First-principles data

Calculations on oxygen ingress at the (0001) face of ruthenium (the most weakly bound atom of an adsorbed layer of 5.2 O atoms/nm² (3 per cell), with the others left on the surface, from its most stable site up to 2.15 Å deep to that 2.15 to 4.3 Å deep) with rev-vdW-DF2 (remark: not checked against measurements) yield an overall barrier (without zero-point energy) of 2.13 eV, a zero-point correction to the barrier of -0.02 eV and a rate prefactor (300 °C) of 7.9e+12 s⁻¹.
Calculations on the etch step (*O)Si(OH)3 + H2O(g) + H2O(g) → *OH + H2O(g) + Si(OH)4(g) (H2O breaking the last Si-O back bond, with a second H2O as the proton's relay; once the site has reacted with 1 H2O) on α-quartz SiO2(0001) with 9.7 geminal silanols per nm² (1.44 nm² cell) with HSE06-D3(BJ)//r2SCAN+rVV10 with a CCSD(T) cluster correction (remark: r2SCAN+rVV10 missed its lab check on barriers; a better way to the gas may need less; a higher saddle may lie on the way) yield an overall barrier (largest rise from any state to a later one, desorption included) of 2.43 eV.
With rev-vdW-DF2//r2SCAN+rVV10, we obtain for the etch step *Hf + *OH + HF(g) + NH3(g) → *Hf-F + H2O(g) + NH3(g) (HF turning OH into H2O, with NH3 as the proton's relay) on hydroxylated (-111)-oriented monoclinic HfO2 bearing 2.3 terminal hydroxyls and 2.3 bridging hydroxyls (OH) per nm² (1.31 nm² cell) (remark: not checked against measurements; no saddle was found; the barrier from the intact adsorbed state is unknown) an overall barrier (largest rise from any state to a later one, desorption included) of 1.76 eV.
Calculations on the etch step (*Si)SiH3 + H(g) → *Si• + SiH4(g) (H• breaking the last Si-Si back bond) on slab of Si(111) whose top-layer atoms are each capped with one H (1.15 nm² cell) with RPBE//r2SCAN+rVV10 (remark: r2SCAN+rVV10 missed its lab check on barriers; no saddle was found; semilocal DFT tends to lower or remove radicals' barriers) yield an overall barrier (largest rise from any state to a later one, desorption included) of 0.00 eV.